{"formula": "YScIn₂N₄", "sg": "R-3m, #166", "case": "R-3m order with 0% unlike pairs", "xc": "DFT (LDA)", "remark": "doubtful: it includes the strain energy of another functional's geometry", "energy relative to the R3m order [meV/atom]": 1.692}
{"formula": "Al2PAs", "sg": "Ima2", "xc": "TPSS", "remark": "doubtful: it includes the strain energy of another functional's geometry", "energy relative to the R3m order [meV/atom]": -0.757}
{"formula": "Al₂NP", "sg": "R3m, #160", "case": "Pm order with 50% unlike pairs", "xc": "revPBE+D3(BJ)", "remark": "doubtful: it includes the strain energy of another functional's geometry", "energy relative to the R3m order [meV/atom]": 0.026}
{"formula": "YAlN2", "sg": "Cm", "case": "Pm order with 50% unlike pairs", "xc": "PET-OMAD-S (machine-learned potential)", "energy relative to the R3m order [meV/atom]": -0.732}
{"formula": "GaAlAs2", "sg": "F-43m", "xc": "hybrid DFT (HSE06)", "remark": "doubtful: it includes the strain energy of another functional's geometry", "energy relative to the R3m order [meV/atom]": 0.004}
{"formula": "ordered In₀.₅Al₀.₅P", "sg": "F-43m, #216", "xc": "B3LYP", "remark": "doubtful: it includes the strain energy of another functional's geometry", "energy relative to the R3m order [meV/atom]": -0.148}
{"formula": "Cs₂CdSeSO₆", "sg": "R-3m, #166", "case": "R-3m order with 100% unlike pairs", "xc": "DFT (LDA)", "remark": "doubtful: it includes the strain energy of another functional's geometry", "energy relative to the R3m order [meV/atom]": 2.109}
{"formula": "ordered InP₀.₅As₀.₅", "sg": "P-4m2, #115", "xc": "LAK", "remark": "doubtful: it includes the strain energy of another functional's geometry", "energy relative to the R3m order [meV/atom]": -0.850}
{"formula": "Rb₂CdSeSO₆", "sg": "R-3m, #166", "case": "R-3m order with 0% unlike pairs", "xc": "DFT (PBEsol)", "energy relative to the R3m order [meV/atom]": 1.815}
{"formula": "Al₂CO", "sg": "F-43m, #216", "xc": "DFT (r2SCAN)", "remark": "doubtful: it includes the strain energy of another functional's geometry", "energy relative to the R3m order [meV/atom]": 8.596}
{"formula": "Zn2SSe", "sg": "Ima2", "xc": "PET-OMAD-S (machine-learned potential)", "energy relative to the R3m order [meV/atom]": -1.295}
{"formula": "ZnSnN₂", "sg": "Ima2, #46", "xc": "DFT (PBEsol)", "energy relative to the R3m order [meV/atom]": -50.18}
{"formula": "HfNbCN", "sg": "P2/m, #10", "xc": "DFT (PBE)", "remark": "doubtful: it includes the strain energy of another functional's geometry", "energy relative to the R3m order [meV/atom]": 4.971}
{"formula": "LiGaSe₂", "sg": "R3m, #160", "case": "Pm order with 50% unlike pairs", "xc": "SevenNet-l3i5 (machine-learned potential)", "energy relative to the R3m order [meV/atom]": -0.001}
{"formula": "Y₃Sc₄N₇", "sg": "R-3m, #166", "case": "R-3m order with 29% unlike pairs", "xc": "DFT (LDA)", "remark": "doubtful: it includes the strain energy of another functional's geometry", "energy relative to the R3m order [meV/atom]": -0.158}
{"formula": "NbSiC2", "sg": "P-4m2", "case": "Pm order with 67% unlike pairs", "xc": "DFT (PBEsol)", "remark": "doubtful: it includes the strain energy of another functional's geometry", "energy relative to the R3m order [meV/atom]": 116.1}
{"formula": "Sc₄In₃N₇", "sg": "R-3m, #166", "case": "R-3m order with 14% unlike pairs", "xc": "WC", "energy relative to the R3m order [meV/atom]": -6.959}